compound & symmetry & system & theory & remark & result \\
\hline
RhRuTi$_2$ & Fm-3m & (110) surface, t$_{film}$ = 10.8 Å & vdW-DF3-opt1 & - & density of states within about 0.2 eV of the Fermi energy 0.695 states/eV per atom \\
Ti$_2$ZrTe$_6$ & P-31m & 2D form, 2 monolayers & DFT (LDA) & - & density of states within about 0.2 eV of the Fermi energy 0.477 states/eV per atom \\
MoTa$_2$HfC$_3$ & R3m & - & DFT (r2SCAN) & - & density of states within about 0.2 eV of the Fermi energy 0.170 states/eV per atom \\
WMoCr & P3m1 & - & HSEsol+SOC & - & density of states within about 0.2 eV of the Fermi energy 0.310 states/eV per atom \\
Bi$_2$NdLi$_3$ & P-3m1 & - & WC & - & density of states within about 0.2 eV of the Fermi energy 2.886 states/eV per atom; spin polarization P close to the Fermi level 95.68 %; maximum site-projected spin moment 3.306 μB \\
CoIr & Pnma & - & DFT-PBEsol & - & density of states within about 0.2 eV of the Fermi energy 1.286 states/eV per atom; spin polarization P close to the Fermi level -0.45 %; maximum site-projected spin moment 1.197 μB \\
CuLa$_3$ & Imm2 & (100) surface, t$_{film}$ = 5.4 Å & hybrid DFT (HSE06) & doubtful & density of states within about 0.2 eV of the Fermi energy 1.028 states/eV per atom \\
CoRh & - & (110) thin film, t$_{film}$ ≈ 9 Å, surface ∥ parent {100}_cubic, outermost Co → Ni & hybrid DFT (HSE06) & doubtful & density of states within about 0.2 eV of the Fermi energy 0.377 states/eV per atom \\
ScNiC2 & - & (100) film, about 8 Å thick & DFT-PBEsol & - & density of states within about 0.2 eV of the Fermi energy 0.493 states/eV per atom \\
TiNi & P2$_1$/m & - & HSE12s & - & density of states within about 0.2 eV of the Fermi energy 0.349 states/eV per atom; mean Fermi velocity ⟨v$_F$⟩ 3.719 10⁵ m/s \\
Ga$_4$PdSc$_5$ & P4/mmm & (110) surface, t$_{film}$ = 4.7 Å & WC & - & density of states within about 0.2 eV of the Fermi energy 1.204 states/eV per atom \\
Y6CoCu5 & Immm & (001) surface, 21.6 Å film & hybrid DFT (HSE06) & - & density of states within about 0.2 eV of the Fermi energy 0.601 states/eV per atom \\